Simulation summary

Crystal & Space group & Case & Method & Electron affinity χ [eV] \\
\hline
BaLa2Te4 & Cmcm & (001) surface, ending in BaTe over Te, from the bulk band edges & hybrid DFT (HSE06) & 3.98 \\
MgAu2F8 & C2/m & (11-1) surface, ending in F over F, Au (out of AuF), F (out of AuF), F and Mg, from the bulk band edges & r2SCAN+rVV10 & 6.49 \\
Li$_4$NpO$_5$ & I4/m & (110)-oriented surface, top layer Li, then O and Li, from the bulk band edges & DFT (r2SCAN) & 3.13 \\
CdZn$_4$Se$_5$ & I$\bar{4}$m2 & (001)-oriented surface, top layer a half-occupied layer of Zn, then Se, Zn, Se and Cd, from the bulk band edges & hybrid DFT (HSE06) & 3.87 \\
AgTiO(AsO4) & C2/c & (100) surface, ending in O over O and AgTiOAs, from the bulk band edges & hybrid DFT (HSE06) & 4.35 \\
BaP$_2$O$_6$ & P2$_1$2$_1$2$_1$ & (011)-oriented surface, top layer BaO, then PO$_2$, from the bulk band edges & DFT (r2SCAN) & 0.02 \\
Ag$_2$MgFeF$_7$ weberite & - & (013)-oriented surface, top layer 2 F, then 2 F and AgMg$_2$Fe, from the bulk band edges & hybrid DFT (HSE06) & 4.26 \\
Fe2TiO5 & C2/c & (001) surface, ending in O over Fe, from the bulk band edges & r2SCAN+U & 4.66 \\
CuGaTeSe & Cc & (11-1) surface, ending in Cu over Se, from the bulk band edges & r2SCAN+rVV10 & 4.34 \\
Mg2CoH5 & P4/nmm & (201) surface, ending in 2 H (out of CoH4) over half a plane of Mg2H2, CoH2 (out of CoH4) and 2 Mg, from the bulk band edges & hybrid DFT (HSE06) & 2.64 \\
Ba$_4$Nb$_2$O$_9$ & P6$_3$/m & (0001)-oriented surface, top layer a half-occupied layer of Ba, then 3 O, from the bulk band edges & hybrid DFT (HSE06) & -1.00 \\
BaRh2Si9 & C2/c & (001) surface, ending in Si over 2 Si, from the bulk band edges & hybrid DFT (HSE06) & 4.13 \\
SrFeF$_5$ & P2$_1$/c & (001)-oriented surface, top layer F, then F and F, from the bulk band edges & r2SCAN+U & 5.15 \\
MgZnS$_2$ & Pmc2$_1$ & (100)-oriented surface, top layer MgS, then ZnS, from the bulk band edges & DFT (r2SCAN) & 2.86 \\
LiCaUF8(101) surface & I-4, No. 82 & Li-terminated, with F beneath, from the bulk band edges & r2SCAN+U & 4.50 \\
CdZn3Te4 & P-43m & (210) surface, ending in half a plane of Zn over Te, from the bulk band edges & hybrid DFT (HSE06) & 3.67 \\